First-principles data

Pb2SnI6 [No. 164], Se_I (site 1 of 3), sublattice concentration 1/24
functional: PBE+D3(BJ)
remark: doubtful
theoretical largest energy gap near the Fermi level: 1.858 eV
theoretical occupied-unoccupied gap: 0.000 eV